Calculated properties

* Al$_4$AsSb$_3$ (space group Amm2, no. 38), zinc-on-aluminum substitution (next to 4 Sb), 1/16 substitution: DFT-r2SCAN calculated widest gap in the density of states around E$_F$ 0.641 eV, calculated gap between the highest occupied and lowest unoccupied levels 0.000 eV
* ZnMg$_5$O$_6$ (space group Cmmm, no. 65), neutral magnesium monovacancy (site 3 of 3), 24-site supercell: DFT (LDA) net spin magnetization integrated over the cell 0.000 μB, maximum site-projected spin moment 0.000 μB
* Ni$_2$PdPtGe$_4$ (space group Pm, no. 6): DFT-PBEsol heat of formation -0.44 eV per atom
* HfZrSi2O8 (space group I-4m2), Ga substituting for Si (site 2 of 2), 25% Ga: DFT-PBEsol calculated widest gap in the density of states around E$_F$ 5.101 eV, calculated gap between the highest occupied and lowest unoccupied levels 0.000 eV
* NiPdSi$_4$ (space group R$\bar{3}$m, no. 166), neutral palladium antisite on the nickel site, supercell size: 24 atoms, reference: pure elements: SCAN (remark: doubtful: it includes the strain energy of another functional's geometry) E$_f$ 0.34 eV
* Na$_2$ClBr (space group R$\bar{3}$m, no. 166), (11$\bar{2}$0)-oriented surface, 10.4 Å thin film: DFT-PBE surface energy 0.28 J m-2
* WC-type NbN (space group P-6m2), (11-20) surface, 4.4 Å film: DFT-PBE (remark: doubtful: it includes the strain energy of another functional's geometry) surface energy 2.91 J m-2
* NaKSe (space group F$\bar{4}$3m, no. 216), (110)-oriented surface, 10.3 Å thin film: PBE+D3(BJ) calculated band gap E$_g$ 2.08 eV
* NaCl-type CdSe: optB88-vdW (remark: doubtful) electronic density of states near the Fermi level (within about 0.4 eV) 0.179 states/eV per atom
* AlBN$_2$, film, in (010) orientation,, around 10 Å in thickness, indices relative to the ordered structure's axes: DFT-PBE electron affinity 3.10 eV
* W$_3$GeSi$_5$ (space group Fmm2, no. 42), (010)-oriented surface, 20.7 Å thin film: DFT-PBE surface energy 2.30 J m-2
* Zr2SeTe3 (space group P3m1), Nb substituting for Zr (next to 6 Te), 25% Nb: DFT (LDA) electronic density of states near the Fermi level (within about 0.4 eV) 0.608 states/eV per atom
* CdHgSTe (space group P$\bar{4}$m2, no. 115), phosphorus-on-sulfur substitution, 1/8 substitution: DFT-r2SCAN unit-cell edge length a 4.380 Å, c-axis length 12.58 Å, mean distance between the dopant and its 4 nearest neighbours 2.493 Å, relative change in mean atomic volume -0.396 %
* ZrTiSe4 (space group P2/m), sheet, 2 layers: vdW-DF-C09 DOS(E$_F$) 0.138 states/eV per atom
* rutile GeO$_2$, (101)-oriented surface, 7.3 Å thin film: DFT-r2SCAN surface energy 1.77 J m-2
* AlGa$_2$In$_2$As$_4$P (space group Cm, no. 8): PBEsol+D3(BJ) (remark: doubtful: it includes the strain energy of another functional's geometry) mixing energy relative to In$_2$Ga$_2$AlP$_5$ and In$_2$Ga$_2$AlAs$_5$ in the Cm structure 7.118 meV per atom
* Ag$_3$KSe$_2$ (space group C2/m, no. 12): DFT-r2SCAN heat of formation -0.51 eV per atom
* Ni$_3$Co$_3$Fe$_2$ (space group P$\bar{4}$m2, no. 115): PET-OMat-S (machine-learned potential) bulk modulus K 175 GPa
* cubic LaH$_2$, (110)-oriented surface, 9.9 Å thin film: DFT-PBE electronic density of states near the Fermi level (within about 0.2 eV) 0.325 states/eV per atom
* hexagonal ZnS, (11$\bar{2}$0)-oriented surface, 3.8 Å thin film: HSE06@PBE electron affinity 2.83 eV [lab value: ZnS (phase not stated): electron affinity 3.9 eV (300 K)]
* AlGaS$_3$ (space group C2/m, no. 12): PW91 (remark: doubtful) orientationally averaged effective hole mass (harmonic average) 0.968 m₀
* GaAl2As3 (space group Imm2), (100) surface, 6.0 Å film: DFT-PBEsol electron affinity 5.06 eV
* W$_2$SSe$_3$ (space group C2/m, no. 12): PET-MAD-S 1.6+D3(BJ) (machine-learned potential) mean atomic volume 20.1 A^3/atom
* HgTe (space group F-43m), (110) surface, 14.1 Å film: DFT-PBE surface energy 0.11 J m-2